Within r²SCAN, monoclinic FeNbO₄ [P2/c] is found to have a B_0 of 199 GPa.
Hf₅Co [Cmcm] was studied in r²SCAN, where its B_0 equals 123 GPa.
Within r2SCAN+rVV10, NaAl(SO₄)₂ [C2/m] is found to have a B_0 of 58 GPa.
Within r²SCAN, Sc₂TeSe₂ [C2/m] is found to have a B_0 of 49 GPa.
RbZnBi [P6₃/mmc] was studied in r2SCAN+rVV10, where its B_0 equals 25 GPa.
Within r²SCAN, MgAu₂SnS₄ [P2] is found to have a B_0 of 31 GPa.
Within r²SCAN, ScHf₃N₂ [P3̄m1] is found to have a B_0 of 158 GPa.
Nb5Pd4P4 [I4/m] was studied in r²SCAN, where its B_0 equals 202 GPa.
Fe₆CoGe [R3̄m] was studied in r²SCAN, where its B_0 equals 169 GPa.
Sc₃P [Cmcm] (without spin polarization) was studied in r²SCAN, where its B_0 equals 78 GPa.
GeAs₂Te₄ [R3̄m] (without spin polarization) was studied in r2SCAN+rVV10, where its B_0 equals 37 GPa.
CaMn3Al9 [C2/m] was studied in r²SCAN, where its B_0 equals 83 GPa.